Relaxed structures from a DFT study of P substituting for Ni at the coincidence interface of Pnma NiSi(010) with two sheets of graphene

They can include metastable forms and reference structures, such as a clean host or a free molecule. Learned potentials proposed many of the starting structures, and made any amorphous part.

A periodic cell (C84Ni65Si65), relaxed in r2SCAN+rVV10 with the first 58 atoms held:
214
Lattice="5.0979 5.5565 0 -10.1958 11.1131 0 0.3987 -1.5391 21.9629" pbc="T T T"
C 0.135 -0.316 16.065
C -0.919 0.656 16.063
C 1.834 1.535 16.065
C -0.594 2.065 16.065
C 0.781 2.507 16.068
C -3.021 2.595 16.069
C -1.647 3.036 16.068
C 3.533 3.387 16.069
C 1.106 3.917 16.067
C -1.322 4.446 16.077
C 2.48 4.359 16.07
C 0.053 4.889 16.073
C -3.749 4.976 16.093
C -2.375 5.417 16.093
C 2.805 5.77 16.07
C -4.802 5.947 16.101
C 0.378 6.3 16.075
C 1.752 6.742 16.068
C -2.049 6.828 16.102
C -0.675 7.27 16.094
C -4.477 7.357 16.11
C -3.103 7.799 16.105
C -6.905 7.886 16.104
C -5.531 8.328 16.111
C -0.35 8.68 16.095
C -7.959 8.858 16.09
C 1.024 9.122 16.084
C -2.778 9.209 16.11
C -5.206 9.739 16.106
C -1.403 9.651 16.106
C -3.831 10.181 16.111
C -7.634 10.268 16.077
C -6.26 10.71 16.086
C -1.078 11.061 16.106
C -8.687 11.239 16.065
C -3.506 11.59 16.111
C -2.132 12.033 16.112
C -5.935 12.12 16.08
C -4.56 12.562 16.097
C -6.988 13.09 16.068
C -4.235 13.972 16.084
C -5.289 14.943 16.072
Si -0.189 -0.457 19.531
Si -2.741 3.088 19.543
Si 2.358 3.109 19.535
Si -5.304 5.098 19.546
Si -0.199 5.089 19.543
Si -2.754 8.647 19.548
Si -7.851 8.66 19.534
Si -5.306 10.656 19.54
Ni 0.627 1.664 19.604
Ni -1.927 6.532 19.612
Ni 3.173 6.527 19.611
Ni -4.482 7.213 19.619
Ni 0.625 7.204 19.621
Ni -7.029 12.102 19.615
Ni -1.935 12.096 19.614
Ni -4.481 12.772 19.607
Si -3.164 4.688 0.844
Si -5.733 6.56 0.834
Si -3.181 10.249 0.836
Si -5.738 12.137 0.839
Si -0.618 1.013 0.859
Ni -2.302 2.506 0.885
Ni 0.246 3.207 0.887
Si 1.923 4.721 0.857
Si -0.617 6.546 0.855
Ni -7.414 8.074 0.868
Ni -2.303 8.054 0.862
Ni -4.864 8.75 0.868
Ni 0.25 8.74 0.872
Si -8.282 10.278 0.854
Ni -7.411 13.642 0.886
Ni -4.86 14.325 0.886
Si -1.349 3.778 2.545
Ni -4.77 5.271 2.498
Ni 0.331 5.29 2.55
Ni -2.221 5.955 2.524
Ni 2.885 5.984 2.543
Si -3.916 7.448 2.489
Si 1.197 7.476 2.535
Si -1.356 9.327 2.506
Si -6.48 9.367 2.507
Ni -9.868 10.875 2.545
Ni -4.787 10.856 2.496
Ni -2.228 11.525 2.502
Ni -7.326 11.553 2.528
Si -3.912 13.035 2.517
Si -6.459 14.923 2.533
Si 1.185 1.95 2.553
Si -5.728 6.547 4.148
Ni -2.334 8.033 4.138
Ni -4.889 8.729 4.122
Si -3.206 10.199 4.1
Si -0.623 1.017 4.23
Ni -2.306 2.521 4.21
Ni 0.24 3.205 4.24
Si -3.197 4.704 4.202
Si 1.93 4.726 4.226
Si -0.637 6.549 4.201
Ni -7.411 8.087 4.163
Ni 0.234 8.743 4.181
Si -8.269 10.287 4.205
Si -5.724 12.142 4.179
Ni -7.407 13.658 4.193
Ni -4.853 14.326 4.164
Ni -2.276 11.488 5.687
Ni -2.266 5.974 5.847
Si -3.956 7.482 5.83
Si -1.407 9.317 5.802
Ni -4.78 10.832 5.777
Si 1.216 1.945 5.919
Si -1.381 3.791 5.916
Si 3.764 3.799 5.868
Ni -4.824 5.302 5.86
Ni 0.32 5.293 5.861
Ni 2.875 5.999 5.909
Si 1.21 7.507 5.864
Si -6.453 9.29 5.891
Ni -9.866 10.872 5.881
Ni -7.294 11.553 5.854
Si -3.822 13.093 5.864
Si -6.083 6.703 7.317
Ni 0.191 8.795 7.426
Si -8.172 10.056 7.439
Si -3.196 10.253 7.406
Si -5.619 12.151 7.425
Ni 2.842 2.548 7.54
Si -0.641 6.619 7.457
Ni -2.392 8.081 7.462
Ni -4.895 8.718 7.508
Ni -4.812 14.296 7.488
Si -0.64 1.042 7.572
Ni -2.343 2.615 7.628
Ni 0.244 3.197 7.599
Si 1.922 4.692 7.562
Si -3.275 4.835 7.635
Ni -0.152 10.798 8.868
Ni -7.23 11.416 8.908
Ni 0.345 5.359 9.023
Ni 2.838 6.054 9.04
Ni -9.709 10.814 8.998
Si 1.284 1.784 9.081
Si -1.411 4.029 9.129
Ni -2.125 6.229 9.13
Si -4.1 7.215 9.055
Ni -4.578 10.983 9.072
Si 3.742 4.039 9.235
Si 1.069 7.487 9.203
Si -6.256 9.52 9.349
Ni -6.374 7.359 9.439
Si -1.118 8.598 9.386
Si -3.545 13.339 9.37
Ni -5.756 13.121 9.506
Si -2.353 10.913 9.6
Ni -4.707 14.712 10.885
C 0.356 -0.398 12.668
C 0.683 1.013 12.67
C 2.055 1.449 12.687
C -1.748 1.536 12.676
C -0.373 1.979 12.673
C -2.801 2.507 12.698
C 2.374 2.857 12.696
C 3.745 3.301 12.712
C -0.049 3.388 12.685
C 1.323 3.83 12.686
C -2.475 3.916 12.708
C -1.102 4.359 12.702
C 4.072 4.713 12.696
C -3.527 4.886 12.729
C 1.648 5.24 12.689
C 3.021 5.685 12.683
C -0.776 5.767 12.715
C 0.597 6.21 12.706
C -3.201 6.295 12.739
C -1.828 6.738 12.735
C 0.923 7.619 12.717
C -0.128 8.591 12.745
C -6.352 9.208 12.748
C -8.775 9.741 12.691
C 0.198 9.999 12.748
C -7.396 10.183 12.715
C -7.083 11.589 12.705
C -5.711 12.024 12.723
C -5.39 13.437 12.709
C -4.004 13.877 12.721
C -5.625 6.823 12.767
C -4.252 7.267 12.756
C -6.678 7.793 12.763
C -1.502 8.147 12.754
C -3.926 8.676 12.762
C -2.554 9.117 12.772
C -4.979 9.649 12.756
C -2.227 10.527 12.779
C -0.854 10.971 12.772
C -4.657 11.058 12.753
C -3.28 11.5 12.776
C -2.946 12.9 12.765
Si -3.487 5.939 21.142
Si 1.618 5.939 21.149
Si -6.045 7.805 21.146
Si -0.936 7.794 21.146
Si -3.495 11.513 21.148
Si 1.607 0.408 21.153
Si -0.929 2.228 21.15
Ni -4.373 3.759 21.155
Ni 0.729 3.76 21.154
Ni -1.82 4.415 21.16
Ni 3.284 4.427 21.16
Ni -9.473 9.332 21.161
Ni -4.384 9.328 21.158
Ni -6.931 9.988 21.155
Ni -1.833 9.98 21.154
Si -6.034 13.358 21.154

A slab (C84Ni64PSi65), relaxed in r2SCAN+rVV10 with the first 58 atoms held:
214
Lattice="5.0979 5.5565 0 -10.1958 11.1131 0 0 0 31.92" pbc="T T F"
C -0.594 2.065 9.863
C 0.781 2.507 9.867
C -1.647 3.036 9.866
C 1.106 3.917 9.866
C -1.322 4.446 9.875
C 2.48 4.359 9.868
C 0.053 4.889 9.871
C -3.749 4.976 9.891
C -2.375 5.417 9.891
C 2.805 5.77 9.868
C -4.802 5.947 9.9
C 4.179 6.213 9.862
C 0.378 6.3 9.873
C 1.752 6.742 9.866
C -2.049 6.828 9.9
C -0.675 7.27 9.892
C -4.477 7.357 9.908
C -3.103 7.799 9.903
C -6.905 7.886 9.902
C 2.077 8.152 9.867
C -5.531 8.328 9.909
C -0.35 8.68 9.893
C -7.959 8.858 9.888
C 1.024 9.122 9.882
C -2.778 9.209 9.908
C -5.206 9.739 9.904
C -1.403 9.651 9.904
C -3.831 10.181 9.909
C -7.634 10.268 9.876
C -6.26 10.71 9.884
C -1.078 11.061 9.904
C -8.687 11.239 9.863
C -3.506 11.59 9.909
C -2.132 12.033 9.91
C -5.935 12.12 9.878
C -8.362 12.648 9.864
C -4.56 12.562 9.895
C -6.988 13.09 9.866
C -4.235 13.972 9.882
C -6.663 14.5 9.867
C -5.289 14.943 9.87
C -4.963 16.354 9.863
Si -2.741 3.088 13.341
Si 2.358 3.109 13.333
Si -0.199 5.089 13.341
Si -2.754 8.647 13.346
Si -7.851 8.66 13.332
Si -5.306 10.656 13.338
Si -0.206 10.655 13.345
Si -5.287 16.213 13.329
Ni 0.627 1.664 13.402
Ni -1.927 6.532 13.411
Ni 3.173 6.527 13.409
Ni -4.482 7.213 13.417
Ni 0.625 7.204 13.419
Ni -7.029 12.102 13.413
Ni -1.935 12.096 13.412
Ni -4.481 12.772 13.406
C 0.391 1.028 6.506
C -0.663 2.001 6.505
C 2.09 2.88 6.506
C -0.338 3.409 6.506
C -2.765 3.938 6.512
C 1.036 3.853 6.506
C -1.391 4.382 6.51
C 3.789 4.732 6.506
C -3.819 4.911 6.518
C 1.362 5.261 6.506
C 2.736 5.705 6.506
C -1.066 5.79 6.513
C 0.308 6.234 6.51
C -3.493 6.319 6.52
C -5.921 6.849 6.523
C -2.119 6.763 6.518
C 3.061 7.113 6.506
C -4.547 7.293 6.523
C 0.634 7.642 6.512
C -6.975 7.822 6.522
C 2.008 8.086 6.51
C -1.794 8.172 6.521
C -0.42 8.616 6.518
C -4.222 8.701 6.524
C -2.848 9.145 6.524
C -6.649 9.23 6.519
C -5.275 9.674 6.522
C -0.095 10.024 6.52
C -7.703 10.203 6.514
C -2.522 10.553 6.524
C -1.148 10.997 6.524
C -4.95 11.082 6.52
C -3.576 11.526 6.522
C -7.378 11.611 6.511
C -6.003 12.055 6.514
C -8.431 12.585 6.507
C -3.251 12.934 6.52
C -5.678 13.464 6.511
C -4.304 13.907 6.514
C -6.732 14.437 6.507
C -3.979 15.316 6.511
C -5.033 16.289 6.507
Si -0.928 2.232 14.946
Si -3.487 5.943 14.943
Si -6.045 7.806 14.945
Si -0.937 7.796 14.944
Si -3.49 11.514 14.947
Si -6.034 13.36 14.949
Ni 0.73 3.763 14.956
Ni -1.823 4.417 14.963
Ni 3.283 4.427 14.961
Si 1.617 5.943 14.95
Ni -4.379 9.329 14.954
Ni 0.727 9.318 14.952
Ni -6.927 9.989 14.957
Ni -1.831 9.982 14.956
Si -8.586 11.522 14.953
Ni -4.371 14.889 14.954
Si -2.774 3.152 16.606
Si 2.326 3.174 16.617
Si -0.219 5.012 16.617
Ni -1.905 6.524 16.629
Ni 3.2 6.528 16.642
Ni -4.461 7.213 16.63
Ni 0.644 7.205 16.637
Si -7.874 8.738 16.615
Si -2.778 8.714 16.6
Si -5.329 10.594 16.606
Si -0.231 10.579 16.602
Ni -7.002 12.1 16.65
Ni -1.906 12.096 16.639
Ni -4.455 12.784 16.638
Si -5.311 16.142 16.618
Ni 0.647 1.664 16.652
Si -0.949 2.243 18.3
Ni 0.736 3.751 18.308
Ni -1.827 4.422 18.273
Ni 3.288 4.439 18.292
Si -3.517 5.925 18.272
Si 1.597 5.932 18.29
Si -6.057 7.823 18.281
Si -0.964 7.798 18.277
Ni -4.369 9.323 18.273
Ni 0.723 9.303 18.278
Ni -6.914 10.008 18.297
Ni -1.828 9.986 18.273
Si -8.596 11.516 18.313
Si -3.504 11.505 18.28
Si -6.049 13.378 18.297
Ni -4.359 14.887 18.297
Si -2.777 3.149 19.939
Si -0.245 5.02 19.944
Ni -1.931 6.512 19.921
Ni -4.471 7.204 19.932
Ni 0.631 7.2 19.935
Si -2.793 8.697 19.919
Si -5.3 10.606 19.947
Si -0.24 10.573 19.933
Ni -1.91 12.105 19.925
Ni -4.444 12.791 19.938
Ni 0.649 1.661 19.981
Si 2.349 3.179 19.978
Ni 3.194 6.525 19.954
Si -7.862 8.746 19.967
Ni -6.985 12.116 19.971
Si -5.318 16.139 19.976
Ni -1.866 9.974 21.548
Ni 0.716 3.746 21.573
Ni -1.855 4.407 21.607
Si -3.542 5.915 21.611
Si 1.608 5.952 21.618
Si -6.027 7.841 21.591
Si -0.986 7.763 21.596
Ni -4.36 9.341 21.618
Ni 0.707 9.272 21.579
Ni -6.879 10.028 21.607
Si -8.576 11.513 21.645
Si -3.503 11.555 21.636
Ni -4.35 14.892 21.637
Si -1.001 2.239 21.651
Ni 3.285 4.45 21.663
Si -5.987 13.36 21.658
Si -0.219 5.014 23.231
Ni -1.962 6.478 23.234
Ni 0.608 7.21 23.223
Si -2.751 8.628 23.213
Si -0.386 10.512 23.169
Ni -1.916 12.179 23.187
Ni 0.622 1.665 23.251
Si 2.304 3.136 23.263
Ni -4.472 7.128 23.324
Si -7.838 8.775 23.294
Ni -6.937 12.1 23.3
Si -5.325 16.177 23.335
Si -2.861 3.253 23.397
Ni 3.154 6.592 23.378
Si -5.217 10.607 23.358
Ni -4.407 12.782 23.37
Ni 0.77 3.743 24.797
Ni 3.259 4.416 24.782
Ni 0.345 9.171 24.787
Ni -4.135 9.29 24.828
Ni -6.83 10.019 24.809
Si -0.992 2.412 24.906
Ni -1.713 4.617 24.898
Si -3.665 5.649 24.916
Si -8.588 11.471 24.873
Ni -4.298 14.913 24.874
Si 1.502 5.871 24.974
Si -5.994 7.952 24.971
Si -3.233 11.397 25.015
Si -6.156 13.419 24.995
Si -0.701 6.955 25.193
Ni -0.855 11.296 25.26
Si -1.885 9.235 25.483
P -4.32 13.055 26.141

A slab (C84Ni64PSi65), relaxed in r2SCAN+rVV10 with the first 58 atoms held:
214
Lattice="5.0979 5.5565 0 -10.1958 11.1131 0 0 0 31.92" pbc="T T F"
C -0.594 2.065 9.863
C 0.781 2.507 9.867
C -1.647 3.036 9.866
C 1.106 3.917 9.866
C -1.322 4.446 9.875
C 2.48 4.359 9.868
C 0.053 4.889 9.871
C -3.749 4.976 9.891
C -2.375 5.417 9.891
C 2.805 5.77 9.868
C -4.802 5.947 9.9
C 4.179 6.213 9.862
C 0.378 6.3 9.873
C 1.752 6.742 9.866
C -2.049 6.828 9.9
C -0.675 7.27 9.892
C -4.477 7.357 9.908
C -3.103 7.799 9.903
C -6.905 7.886 9.902
C 2.077 8.152 9.867
C -5.531 8.328 9.909
C -0.35 8.68 9.893
C -7.959 8.858 9.888
C 1.024 9.122 9.882
C -2.778 9.209 9.908
C -5.206 9.739 9.904
C -1.403 9.651 9.904
C -3.831 10.181 9.909
C -7.634 10.268 9.876
C -6.26 10.71 9.884
C -1.078 11.061 9.904
C -8.687 11.239 9.863
C -3.506 11.59 9.909
C -2.132 12.033 9.91
C -5.935 12.12 9.878
C -8.362 12.648 9.864
C -4.56 12.562 9.895
C -6.988 13.09 9.866
C -4.235 13.972 9.882
C -6.663 14.5 9.867
C -5.289 14.943 9.87
C -4.963 16.354 9.863
Si -2.741 3.088 13.341
Si 2.358 3.109 13.333
Si -0.199 5.089 13.341
Si -2.754 8.647 13.346
Si -7.851 8.66 13.332
Si -5.306 10.656 13.338
Si -0.206 10.655 13.345
Si -5.287 16.213 13.329
Ni 0.627 1.664 13.402
Ni -1.927 6.532 13.411
Ni 3.173 6.527 13.409
Ni -4.482 7.213 13.417
Ni 0.625 7.204 13.419
Ni -7.029 12.102 13.413
Ni -1.935 12.096 13.412
Ni -4.481 12.772 13.406
C 0.313 1.038 6.503
C -0.741 2.011 6.503
C 2.013 2.89 6.503
C -0.415 3.419 6.504
C -2.843 3.948 6.511
C 0.959 3.863 6.503
C -1.469 4.392 6.509
C 3.712 4.742 6.503
C -3.896 4.921 6.516
C 1.284 5.271 6.505
C 2.658 5.715 6.503
C -1.143 5.801 6.511
C 0.231 6.244 6.509
C -3.571 6.33 6.519
C -2.197 6.773 6.517
C -5.998 6.859 6.521
C 2.984 7.123 6.504
C -4.625 7.303 6.521
C 0.556 7.653 6.511
C -7.052 7.832 6.519
C 1.93 8.096 6.508
C -1.872 8.182 6.519
C -0.498 8.626 6.517
C -4.299 8.711 6.521
C -6.727 9.24 6.516
C -2.925 9.155 6.522
C -5.353 9.684 6.519
C -0.172 10.034 6.519
C -7.78 10.213 6.511
C -2.6 10.563 6.522
C -1.226 11.007 6.522
C -5.027 11.092 6.517
C -3.654 11.536 6.519
C -7.455 11.621 6.508
C -6.081 12.065 6.511
C -8.509 12.595 6.504
C -3.328 12.944 6.517
C -5.756 13.474 6.508
C -4.382 13.918 6.511
C -6.809 14.447 6.505
C -4.056 15.326 6.508
C -5.11 16.299 6.504
Si -0.93 2.232 14.947
Si -3.484 5.944 14.945
Si -6.043 7.806 14.944
Si -0.934 7.795 14.945
Ni 0.729 9.319 14.948
Si -3.491 11.514 14.948
Si -6.036 13.361 14.947
Ni 0.729 3.764 14.954
Ni -1.822 4.419 14.963
Ni 3.282 4.427 14.966
Si 1.619 5.946 14.953
Ni -4.378 9.328 14.952
Ni -6.928 9.988 14.954
Ni -1.829 9.983 14.96
Si -8.588 11.52 14.95
Ni -4.374 14.888 14.954
Ni 0.643 1.664 16.646
Si -2.77 3.159 16.612
Si 2.324 3.173 16.62
Si -0.218 5.013 16.616
Ni -1.9 6.525 16.634
Ni -4.457 7.212 16.633
Ni 0.648 7.207 16.641
Si -7.88 8.732 16.607
Si -2.777 8.713 16.601
Si -5.328 10.593 16.603
Si -0.221 10.578 16.603
Ni -7.006 12.099 16.641
Ni -1.903 12.095 16.637
Ni -4.46 12.781 16.639
Si -5.319 16.138 16.621
Ni 3.199 6.53 16.651
Si -0.948 2.249 18.303
Ni 0.734 3.756 18.308
Ni -1.815 4.427 18.285
Ni 3.279 4.433 18.304
Si -3.504 5.929 18.276
Si 1.595 5.936 18.3
Si -6.058 7.828 18.274
Si -0.948 7.8 18.279
Ni -4.368 9.323 18.275
Ni 0.736 9.307 18.286
Ni -6.922 10.009 18.274
Ni -1.819 9.989 18.263
Si -8.604 11.514 18.305
Si -3.507 11.504 18.28
Si -6.055 13.366 18.303
Ni -4.368 14.881 18.297
Ni -1.916 6.52 19.93
Ni -4.463 7.209 19.927
Si -2.768 8.697 19.905
Si -5.321 10.607 19.932
Si -0.225 10.585 19.929
Ni -1.909 12.102 19.912
Ni -4.446 12.784 19.948
Ni 0.637 1.652 19.984
Si -2.766 3.167 19.964
Si 2.321 3.163 19.979
Si -0.233 5.016 19.971
Ni 3.194 6.537 19.958
Ni 0.646 7.209 19.952
Si -7.857 8.746 19.953
Ni -7.007 12.1 19.973
Si -5.321 16.138 19.971
Ni -4.347 9.31 21.541
Ni -1.844 9.997 21.534
Ni 0.721 3.755 21.624
Ni -1.851 4.426 21.643
Ni 3.26 4.419 21.648
Si -3.54 5.948 21.625
Si 1.633 5.979 21.648
Si -6.049 7.834 21.585
Si -0.964 7.781 21.6
Ni 0.715 9.31 21.598
Ni -6.902 10.01 21.625
Ni -4.356 14.868 21.613
Si -0.98 2.24 21.678
Si -8.593 11.531 21.699
Si -3.469 11.576 21.652
Si -5.992 13.336 21.652
Si -0.218 5.096 23.214
Ni 0.622 7.258 23.242
Si -2.734 8.669 23.171
Si -5.217 10.543 23.199
Si -0.398 10.585 23.18
Ni -6.926 12.055 23.218
Si -5.356 16.168 23.198
Si 2.327 3.028 23.287
Ni -1.973 6.53 23.258
Ni -4.493 7.186 23.328
Ni -1.929 12.272 23.272
Ni 0.549 1.627 23.353
Si -2.845 3.285 23.427
Ni 3.147 6.628 23.415
Si -7.862 8.869 23.38
Ni -4.385 12.794 23.431
Ni 0.807 3.801 24.695
Ni 3.258 4.443 24.816
Ni 0.345 9.234 24.778
Ni -4.075 9.278 24.798
Ni -1.695 4.7 24.915
Si -3.67 5.699 24.93
Si -6.097 13.451 24.938
Ni -4.422 15.077 24.935
Si -0.978 2.555 25.005
Si 1.482 5.898 25.018
Si -5.971 8.03 25.052
Si -3.229 11.378 25.074
Si -0.683 7.005 25.231
Ni -5.566 11.283 25.247
Ni -0.867 11.345 25.317
Si -0.291 0.428 25.492
Si -1.853 9.257 25.483
P -7.32 9.824 25.471

A slab (C84Ni65Si65), relaxed in r2SCAN+rVV10 with the first 58 atoms held:
214
Lattice="5.0979 5.5565 0 -10.1958 11.1131 0 0 0 31.92" pbc="T T F"
C -0.594 2.065 9.863
C 0.781 2.507 9.867
C -1.647 3.036 9.866
C 1.106 3.917 9.866
C -1.322 4.446 9.875
C 2.48 4.359 9.868
C 0.053 4.889 9.871
C -3.749 4.976 9.891
C -2.375 5.417 9.891
C 2.805 5.77 9.868
C -4.802 5.947 9.9
C 4.179 6.213 9.862
C 0.378 6.3 9.873
C 1.752 6.742 9.866
C -2.049 6.828 9.9
C -0.675 7.27 9.892
C -4.477 7.357 9.908
C -3.103 7.799 9.903
C -6.905 7.886 9.902
C 2.077 8.152 9.867
C -5.531 8.328 9.909
C -0.35 8.68 9.893
C -7.959 8.858 9.888
C 1.024 9.122 9.882
C -2.778 9.209 9.908
C -5.206 9.739 9.904
C -1.403 9.651 9.904
C -3.831 10.181 9.909
C -7.634 10.268 9.876
C -6.26 10.71 9.884
C -1.078 11.061 9.904
C -8.687 11.239 9.863
C -3.506 11.59 9.909
C -2.132 12.033 9.91
C -5.935 12.12 9.878
C -8.362 12.648 9.864
C -4.56 12.562 9.895
C -6.988 13.09 9.866
C -4.235 13.972 9.882
C -6.663 14.5 9.867
C -5.289 14.943 9.87
C -4.963 16.354 9.863
Si -2.741 3.088 13.341
Si 2.358 3.109 13.333
Si -0.199 5.089 13.341
Si -2.754 8.647 13.346
Si -7.851 8.66 13.332
Si -5.306 10.656 13.338
Si -0.206 10.655 13.345
Si -5.287 16.213 13.329
Ni 0.627 1.664 13.402
Ni -1.927 6.532 13.411
Ni 3.173 6.527 13.409
Ni -4.482 7.213 13.417
Ni 0.625 7.204 13.419
Ni -7.029 12.102 13.413
Ni -1.935 12.096 13.412
Ni -4.481 12.772 13.406
C 0.4 1.122 6.502
C -0.654 2.095 6.502
C 2.099 2.974 6.502
C -0.329 3.503 6.503
C 1.045 3.947 6.502
C -2.756 4.032 6.51
C -1.382 4.476 6.507
C 3.798 4.826 6.502
C -3.81 5.005 6.515
C 1.371 5.355 6.503
C 2.745 5.799 6.502
C -1.057 5.884 6.51
C 0.317 6.328 6.507
C -3.484 6.413 6.518
C -5.912 6.943 6.52
C -2.111 6.857 6.516
C 3.07 7.207 6.503
C -4.538 7.386 6.52
C 0.642 7.737 6.51
C -6.966 7.916 6.518
C 2.016 8.18 6.507
C -1.785 8.266 6.518
C -0.411 8.71 6.515
C -4.213 8.795 6.52
C -2.839 9.239 6.521
C -6.64 9.324 6.515
C -5.266 9.768 6.518
C -0.086 10.118 6.517
C -7.694 10.297 6.51
C -2.513 10.647 6.52
C -1.139 11.091 6.52
C -4.941 11.176 6.516
C -3.567 11.62 6.518
C -7.369 11.706 6.507
C -5.995 12.149 6.51
C -8.422 12.678 6.503
C -3.242 13.028 6.516
C -5.669 13.558 6.507
C -4.295 14.001 6.51
C -6.723 14.531 6.503
C -3.97 15.41 6.507
C -5.024 16.383 6.503
Si -0.931 2.234 14.946
Si -3.486 5.946 14.946
Si -6.042 7.804 14.945
Si -0.936 7.796 14.946
Si -8.586 11.519 14.95
Si -3.491 11.514 14.949
Si -6.033 13.36 14.948
Ni 0.729 3.764 14.955
Ni -1.824 4.419 14.962
Ni 3.281 4.428 14.962
Si 1.617 5.947 14.954
Ni -4.378 9.328 14.953
Ni 0.727 9.319 14.951
Ni -6.927 9.987 14.953
Ni -1.829 9.982 14.957
Ni -4.372 14.888 14.956
Ni 0.645 1.664 16.643
Si -2.775 3.161 16.611
Si 2.326 3.172 16.615
Si -0.221 5.018 16.614
Ni -1.903 6.527 16.635
Ni 3.198 6.531 16.648
Ni -4.459 7.212 16.636
Ni 0.644 7.21 16.642
Si -7.874 8.732 16.611
Si -2.777 8.716 16.602
Si -5.327 10.588 16.606
Si -0.226 10.576 16.607
Ni -7.002 12.097 16.64
Ni -1.904 12.093 16.638
Ni -4.456 12.778 16.644
Si -5.318 16.141 16.617
Si -0.951 2.255 18.295
Ni 0.733 3.758 18.299
Ni -1.821 4.431 18.282
Ni 3.281 4.436 18.297
Si -3.51 5.93 18.28
Si 1.592 5.938 18.294
Si -6.057 7.819 18.283
Si -0.959 7.802 18.286
Ni -4.368 9.318 18.278
Ni 0.729 9.308 18.29
Ni -6.915 10.002 18.286
Ni -1.823 9.986 18.274
Si -8.596 11.51 18.297
Si -3.505 11.497 18.283
Si -6.055 13.369 18.296
Ni -4.364 14.879 18.291
Ni -1.922 6.522 19.936
Ni 3.193 6.539 19.946
Ni -4.466 7.209 19.934
Ni 0.64 7.212 19.947
Si -2.789 8.707 19.93
Si -0.234 10.581 19.943
Ni -1.912 12.101 19.929
Ni -4.45 12.775 19.936
Ni 0.64 1.659 19.963
Si -2.766 3.165 19.958
Si 2.329 3.16 19.961
Si -0.237 5.023 19.957
Si -7.857 8.739 19.954
Si -5.314 10.589 19.954
Ni -7 12.099 19.963
Si -5.316 16.152 19.951
Ni 0.726 3.754 21.597
Ni -1.844 4.424 21.633
Ni 3.262 4.438 21.616
Si -3.536 5.947 21.635
Si 1.63 5.98 21.633
Si -6.036 7.841 21.591
Si -0.978 7.784 21.606
Ni -4.363 9.332 21.629
Ni 0.719 9.298 21.596
Ni -6.905 10.02 21.624
Ni -1.858 9.983 21.562
Ni -4.36 14.868 21.571
Si -0.969 2.239 21.664
Si -8.582 11.534 21.677
Si -3.506 11.547 21.653
Si -6.01 13.333 21.652
Si -0.202 5.071 23.212
Ni 0.624 7.248 23.233
Si -2.745 8.666 23.243
Si -0.376 10.54 23.182
Ni -1.913 12.195 23.195
Si -5.336 16.151 23.169
Ni 0.586 1.627 23.329
Si 2.328 3.088 23.267
Ni -1.954 6.512 23.265
Si -7.89 8.79 23.33
Si -5.306 10.555 23.329
Ni -6.964 12.095 23.284
Ni -4.417 12.815 23.318
Si -2.812 3.249 23.402
Ni 3.173 6.62 23.393
Ni -4.478 7.176 23.36
Ni 0.823 3.797 24.722
Ni 3.277 4.516 24.816
Ni 0.439 9.235 24.784
Ni -4.425 14.968 24.831
Ni -1.672 4.626 24.899
Si -3.588 5.718 24.926
Ni -4.121 9.346 24.88
Ni -6.949 10.003 24.887
Si -0.933 2.473 25.011
Si 1.476 5.914 25.003
Si -6.038 8.021 24.992
Si -6.17 13.51 24.96
Si -3.05 11.476 25.139
Si -0.692 7.029 25.217
Ni -0.756 11.368 25.278
Ni -5.208 11.606 25.324
Si 0.007 0.378 25.432
Si -1.794 9.286 25.452
